aqueous cleavage of the Si-O bond of SiF-O at a corner of the prism Si6O9, on the edge between its two triangles, whose other corners bear H (a cluster model of SiO2) by HF2⁻, associative pathway, 3 additional explicit waters, etchant concentration 1 mol/L by LC-ωPBE-D3(BJ)/SMD//B3LYP-D4 (remark: this method missed its lab check) → activation free energy at 25 °C (largest rise from the reactants or any earlier minimum) 44.1 kJ/mol, log10 of the pseudo-first-order Eyring rate constant per bond in s⁻¹ at 25 °C and 1 mol/L etchant 5.1
Si–N bond cleavage in SiF₃-NHSiH₃ (a silicon nitride cluster model) by HF₂⁻ with NH₄⁺ in aqueous solution, 3 additional explicit water molecules, 1 M preassociated etchant, alternative associative pathway, not the lowest path found by LC-ωPBE-D3(BJ)/SMD//B3LYP-D4 (remark: this method missed its lab check; rough, as a constrained structure stands in for a saddle; the vibrations don't confirm a saddle; ωB97M-V's Si-N barriers are far below those from measured etch rates) → activation free energy at 25 °C (largest rise from the reactants or any earlier minimum) 38.0 kJ/mol
Si–N bond cleavage in the silicon nitride cluster model SiF₃-N(SiH₃)₂ by two HF molecules in aqueous solution, 3 additional explicit water molecules, 1 M preassociated etchant, alternative associative pathway, not the lowest path found by PBE0-D3(BJ)/SMD//B3LYP-D4 (remark: this method missed its lab check; ωB97M-V's Si-N barriers are far below those from measured etch rates) → activation free energy at 25 °C (largest rise from the reactants or any earlier minimum) 44.0 kJ/mol
the aqueous cleavage of the Si-Si bond of SiF3-SiH(SiH3)2 (a cluster model of silicon) by HF2⁻, 3 further explicit waters, etchant at 1 mol/L, associative path by ωB97M-V/SMD//B3LYP-D4 (remark: this method missed its lab check) → activation free energy at 25 °C (largest rise from the reactants or any earlier minimum) 44.5 kJ/mol, log10 of the pseudo-first-order Eyring rate constant per bond in s⁻¹ at 25 °C and 1 mol/L etchant 5.0, log10 k_Eyring (second order, per bond, k in L mol⁻¹ s⁻¹, dilute limit, 25 °C) 9.2
aqueous cleavage of the Ge-Ge bond of GeH2-Ge on an edge of a ten-atom cage cut from germanium and capped with H, as on a (100) face (a cluster model of germanium) by F⁻, 3 more waters included explicitly, 1 mol dm⁻³ etchant, proceeds directly with no adduct by PBE0-D3(BJ)/SMD//B3LYP-D4 (remark: this method missed its lab check; ωB97M-V's barriers for Ge and SiGe are far above those from measured etch rates) → activation free energy at 25 °C (largest rise from the reactants or any earlier minimum) 159.4 kJ/mol, log10 of the pseudo-first-order Eyring rate constant per bond in s⁻¹ at 25 °C and 1 mol/L etchant -15.1
the aqueous cleavage of the Si-O bond of Si(OSiH3)3-OH (a cluster model of SiO2) by water (helped by H2PO4⁻), 3 further explicit waters, etchant at 1 mol/L, associative path by ωB97M-V/SMD//B3LYP-D4 (remark: this method missed its lab check) → activation free energy at 25 °C (largest rise from the reactants or any earlier minimum) 56.1 kJ/mol, log10 of the pseudo-first-order Eyring rate constant per bond in s⁻¹ at 25 °C and 1 mol/L etchant 3.0, log10 k_Eyring (second order, per bond, k in L mol⁻¹ s⁻¹, dilute limit, 25 °C) 3.0
wet-etch step in which H₃PO₄ in water breaks the Y-O bond of the Y₂O₃ cluster model YF₂(H₂O)-OY(OH)₂(H₂O), 1 M etchant, 3 extra explicit solvent waters, competing path to the lowest found, bond from metal to incoming group forms first by PBE0-D3(BJ)/SMD//B3LYP-D4 (remark: this method missed its lab check; the metal has fewer neighbors than in many solids, so may react far more easily than its film; the metal may hold too few waters; ωB97M-V's barriers on metals are below measured ones; forms with a further bridge, which can be much lower, were left out) → activation free energy at 25 °C (largest rise from the reactants or any earlier minimum) 32.4 kJ/mol
the aqueous cleavage of the Si-N bond of Si(NH2)2(OH)-NHSiH3 (a cluster model of silicon nitride) by water, 2 further explicit waters, in pure water, associative path by DLPNO-CCSD(T)/CBS//B3LYP-D4 plus ωB97M-V/SMD solvation (remark: this method missed its lab check; ωB97M-V's Si-N barriers are far below those from measured etch rates) → activation free energy at 25 °C (largest rise from the reactants or any earlier minimum) 74.3 kJ/mol, log10 k (Eyring, per bond, k in s⁻¹, 25 °C, pure water) -0.2